First-principles data

Q: What does PBEsol on HSE06 geometries give for chromium substituting for gallium in InGaZnO₄ (P2/m) (Ga and Zn ordered in rows, charge +1, spin 1, about Cs symmetry, nucleus: O with 1 Cr at 1.75 Å and 2 Zn at 2.04 Å, 1.75 Å from the atom with the most spin)?
A: The ¹⁷O isotropic hyperfine coupling constant is 1.49 MHz, the anisotropic ¹⁷O hyperfine coupling constant b (A∥ = a + 2b) is -6.66 MHz, the e²qQ/h for ¹⁷O is 5.02 MHz and the spin-up minus spin-down electron count in the atom's Voronoi cell is 0.024 electrons.